Calculated properties

r²SCAN gives a Zn atom (neighbours O at 1.92, 1.95, 1.98 and 1.99 Å; nearest metal Ga at 2.86 Å; 4.09 Å from the defect) at an O vacancy holding one H (charge 0; as H on metal; the missing O was bonded to 3 Ga; nearest metals Ga at 1.7 Å, Ga at 2.0 Å, Ga at 2.1 Å, Ga at 3.4 Å and Ga at 3.6 Å) in amorphous multicomponent oxide with In, Ga and Zn cations in a mole ratio of 1:3:2 (remark: not checked against measurements; a learned potential made the glass; the isotropic part lacks core polarization; this form is never the stable one in HSE06) a ⁶⁷Zn Fermi contact coupling constant of 14.9 MHz, a principal value of A(⁶⁷Zn) with the smallest magnitude of 14.1 MHz, a ⁶⁷Zn HFC tensor principal value of intermediate magnitude of 14.4 MHz and a ⁶⁷Zn hyperfine coupling Azz (largest-magnitude principal value) of 16.2 MHz.
HSE06 on r2SCAN geometries gives a Zn atom (neighbours O at 1.92, 1.93 and 1.99 Å; H at 1.73 Å; nearest metal Zn at 2.88 Å; 1.73 Å from the defect) at interstitial H (charge 0; as H on metal; nearest metals Zn at 1.7 Å, Zn at 1.7 Å, Zn at 2.8 Å, Zn at 3.0 Å and Zn at 3.1 Å) in amorphous multicomponent oxide with In, Ga and Zn cations in a mole ratio of 1:3:6 (remark: a learned potential made the glass; the structure isn't a minimum in HSE06; the isotropic part lacks core polarization; this form is never the stable one in HSE06) a ⁶⁷Zn Fermi contact coupling constant of -27.6 MHz, a principal value of A(⁶⁷Zn) with the smallest magnitude of -16.6 MHz, a ⁶⁷Zn HFC tensor principal value of intermediate magnitude of -31.9 MHz and a ⁶⁷Zn hyperfine coupling Azz (largest-magnitude principal value) of -34.4 MHz.
HSE06 on r2SCAN geometries gives a Zn atom (neighbours O at 1.87, 1.91 and 1.93 Å; nearest metal In at 3.05 Å; 1.96 Å from the defect) at an O vacancy holding one H (charge 0; as H on metal; the missing O was bonded to 1 In and 2 Ga; nearest metals In at 1.9 Å, Zn at 2.0 Å, In at 2.4 Å, In at 2.5 Å and Ga at 3.4 Å) in amorphous multicomponent oxide with In, Ga and Zn cations in a mole ratio of 4:1:1 (remark: not checked against measurements; a learned potential made the glass; the structure isn't a minimum in HSE06; the isotropic part lacks core polarization; this form is never the stable one in HSE06) a ⁶⁷Zn Fermi contact coupling constant of 11.4 MHz, a principal value of A(⁶⁷Zn) with the smallest magnitude of 5.1 MHz, a ⁶⁷Zn HFC tensor principal value of intermediate magnitude of 7.1 MHz and a ⁶⁷Zn hyperfine coupling Azz (largest-magnitude principal value) of 21.9 MHz.
r²SCAN gives a Zn atom (neighbours O at 1.93, 1.93 and 1.99 Å; nearest metal Zn at 2.53 Å; 2.21 Å from the defect) at an O vacancy (charge +1; the missing O was bonded to 5 Zn; nearest metals Zn at 2.2 Å, Zn at 2.2 Å, Zn at 2.3 Å, Zn at 2.4 Å and Zn at 2.7 Å) in amorphous Ga-Zn oxide (Ga:Zn = 1:5) (remark: not checked against measurements; a learned potential made the glass; it may ionize in a larger cell; the isotropic part lacks core polarization; this form is never the stable one in HSE06) a ⁶⁷Zn Fermi contact coupling constant of 128 MHz, a principal value of A(⁶⁷Zn) with the smallest magnitude of 118 MHz, a ⁶⁷Zn HFC tensor principal value of intermediate magnitude of 122 MHz and a ⁶⁷Zn hyperfine coupling Azz (largest-magnitude principal value) of 144 MHz.
r²SCAN predicts that a Zn atom (neighbours O at 1.88, 1.95 and 2.03 Å; nearest metal Zn at 2.69 Å; 1.72 Å from the defect) with the most spin in its sphere at an O vacancy (charge +1; the missing O was bonded to 4 Zn; nearest metals Zn at 1.7 Å, Zn at 2.0 Å, Zn at 2.4 Å, Zn at 2.5 Å and Zn at 3.4 Å) in a-InZnO (In:Zn = 1:3) (remark: not checked against measurements; a learned potential made the glass; the isotropic part lacks core polarization; this form is never the stable one in HSE06) has a ⁶⁷Zn Fermi contact coupling constant of 228 MHz, a principal value of A(⁶⁷Zn) with the smallest magnitude of 216 MHz, a ⁶⁷Zn HFC tensor principal value of intermediate magnitude of 220 MHz and a ⁶⁷Zn hyperfine coupling Azz (largest-magnitude principal value) of 248 MHz.
HSE06 on r2SCAN geometries gives a Zn atom (neighbours O at 1.87, 1.93 and 2.04 Å; nearest metal Zn at 2.68 Å; 1.93 Å from the defect) at an O vacancy (charge +1; the missing O was bonded to 2 In and 2 Zn; nearest metals Zn at 1.8 Å, Zn at 1.9 Å, In at 2.0 Å, In at 2.4 Å and Ga at 3.7 Å) in amorphous In-Ga-Zn oxide (In:Ga:Zn = 2:1:1) (remark: not checked against measurements; a learned potential made the glass; it may ionize in a larger cell; the isotropic part lacks core polarization; this form is never the stable one in HSE06) a ⁶⁷Zn Fermi contact coupling constant of 115 MHz, a principal value of A(⁶⁷Zn) with the smallest magnitude of 109 MHz, a ⁶⁷Zn HFC tensor principal value of intermediate magnitude of 113 MHz and a ⁶⁷Zn hyperfine coupling Azz (largest-magnitude principal value) of 124 MHz.
HSE06 on r2SCAN geometries predicts that a Zn atom (neighbours O at 1.95, 1.97 and 1.98 Å; nearest metal Zn at 2.69 Å; 1.92 Å from the defect) at an O vacancy (charge +1; the missing O was bonded to 2 In and 2 Zn; nearest metals Zn at 1.9 Å, In at 2.2 Å, In at 2.3 Å, Zn at 2.5 Å and Zn at 3.2 Å) in amorphous phase of InGaZnO4 (270 K/ps quench) (remark: not checked against measurements; a learned potential made the glass; the isotropic part lacks core polarization; this form is never the stable one in HSE06) has a ⁶⁷Zn Fermi contact coupling constant of 141 MHz, a principal value of A(⁶⁷Zn) with the smallest magnitude of 134 MHz, a ⁶⁷Zn HFC tensor principal value of intermediate magnitude of 135 MHz and a ⁶⁷Zn hyperfine coupling Azz (largest-magnitude principal value) of 154 MHz.
LAK on r2SCAN geometries predicts that a Zn atom (neighbours O at 1.93, 1.96, 2.02 and 2.07 Å; nearest metal In at 2.86 Å; 4.72 Å from the defect) at an O vacancy holding one H (charge 0; as H on metal; the missing O was bonded to 2 In and 2 Zn; nearest metals In at 1.8 Å, In at 2.0 Å, In at 2.5 Å, Zn at 2.5 Å and Zn at 2.8 Å) in amorphous multicomponent oxide with In, Ga and Zn cations in a mole ratio of 5:1:6 (remark: not checked against measurements; a learned potential made the glass; it may ionize in a larger cell; the isotropic part lacks core polarization; this form is never the stable one in HSE06) has a ⁶⁷Zn Fermi contact coupling constant of 13.4 MHz, a principal value of A(⁶⁷Zn) with the smallest magnitude of 12.6 MHz, a ⁶⁷Zn HFC tensor principal value of intermediate magnitude of 12.9 MHz and a ⁶⁷Zn hyperfine coupling Azz (largest-magnitude principal value) of 14.8 MHz.